First-principles data

formula  space group  functional  formation energy from the elements [eV per atom]
Ti$_{5}$Si$_{3}$B  P6$_{3}$/mcm, #193  DFT-r2SCAN  -0.83
Ca$_{2}$Ni$_{4}$In$_{3}$  Cmce, #64  DFT-r2SCAN  -0.24
CaTi(BO$_{3}$)$_{2}$  R$\bar{3}$, #148  r²SCAN+U+rVV10  -3.09
ThRh$_{2}$Au  P4/mmm, #123  DFT-r2SCAN  -0.81